Calculated properties

With DFT-PBEsol, we obtain for Sb(As) in famatinite-type AsCu₃Se₄ (1 in every 4 substituted) a substitution energy of -0.20 eV.
Calculations on Mg substituting for Zn in ZnTiO3 (space group P-1) (1 in 6) with MACE-MPA-0+D3(BJ) (machine-learned potential) yield a substitution energy of -3.10 eV.
Calculations on Zn(Ga) in CuAu-ordered CuGaSe₂ (1 in every 8 substituted) with DFT-PBEsol yield a substitution energy of 0.02 eV.
Calculations on Zn substituting for Al (site 2 of 4) in Al4Te2SeS (space group P3m1) (1 in 16) with PBE+D3(BJ) yield a substitution energy of 0.70 eV.
Calculations on In(Pd) in kotulskite (PdTe) (1 in every 16 substituted) with SevenNet-0 (machine-learned potential) yield a substitution energy of 0.41 eV.
With PBE+D3(BJ), we obtain for Bi(Zn) in As₂SnZn (space group P4̄m2) (1 in every 8 substituted) (remark: doubtful: it includes the strain energy of another functional's geometry) a substitution energy of 1.96 eV.
With PBE+D3(BJ), we obtain for Bi(Te) in NbReS₃Te (space group P3m1) (1 in every 4 substituted) a substitution energy of -0.08 eV.
With DFT (LDA), we obtain for P(C) (site 6 of 6) in C₆Si₅Sn (space group P3m1) (1 in every 24 substituted) (remark: doubtful) a substitution energy of 1.89 eV.